Computed values

HSE06@PBE gives Ba3Ga3Si2NbO14 (#150) a theoretical smallest direct gap of 5.660 eV.

Measurements on unstrained Cs2SnCl6 (vacancy-ordered double perovskite, Fm-3m) find a band gap of 3.9 eV. HSE06@PBE predicts that vacancy-ordered double perovskite Cs2SnCl6 (Fm-3m) (-3% biaxial strain in the (001) plane, other dimensions held) has a theoretical smallest direct gap of 3.800 eV.

r²SCAN gives CaMg2Sb2 (#164) a theoretical smallest direct gap of 1.912 eV.

PBE0 gives Si3TiO8 (P-43m) a theoretical smallest direct gap of 5.062 eV.

LDA predicts that SrSnS3 (R3m) has a theoretical smallest direct gap of 0.525 eV.

GLLB-SC gives Zn2SSe (P-4m2) (-0.5% uniaxial strain along [100]) a theoretical smallest direct gap of 2.863 eV.

GW (G0W0 from PBE) gives Ge2Si (P3m1) a theoretical smallest direct gap of 1.387 eV.

HSE06@PBE predicts that rhombohedral KNbO3 (R3m) (+2% uniaxial strain along [11-20], other dimensions held) has a theoretical smallest direct gap of 4.969 eV.

Experimentally, In2O3 (Ia-3) has a band gap of 2.8 eV (cubic). HSE06@PBE gives bixbyite In2O3 (Ia-3) a theoretical smallest direct gap of 2.518 eV.

r²SCAN0 predicts that Rb2Mg8YLuSb8 (C2/m) (-1% biaxial strain in the (001) plane) has a theoretical smallest direct gap of 1.913 eV.

HSE06@PBE gives ordered In0.375Al0.625Sb (#156) a theoretical smallest direct gap of 0.879 eV.

LDA gives GaSc2BN4 (P3m1) (on the lattice of GaAl2BN4) a theoretical smallest direct gap of 2.265 eV.

HSE06@PBE gives MgGeF4 (#31) a theoretical smallest direct gap of 5.629 eV.

r²SCAN gives PbCd5Se6 (#156) (+2.4% biaxial strain in the (0001) plane) a theoretical smallest direct gap of 1.272 eV.

vdW-DF-cx gives LaYAl2O6 (R32) (+3.6% uniaxial strain along [11-20]) (remark: doubtful: the cells may differ in a second way, such as a distortion that only some of them made, so their differences needn't come from the stated change) a theoretical smallest direct gap of 4.300 eV.

PBE predicts that Sn2ZrTiO6 (Amm2) (on the lattice of Pb2ZrTiO6) has a theoretical smallest direct gap of 1.537 eV.